{"compound": "[Zn(C3H4N2)3(H2O)3]²⁺ in aqueous solution", "system": "octahedral, singlet, ligand bound by 3 ring N, protonated at ring N ×3; ligand, in any protonation state: imidazole", "method": "B3LYP-D4/C-PCM with no outer waters", "bond length from Zn to the ligand's ring N [Å]": 2.088, "bond length from Zn to water [Å]": 2.252}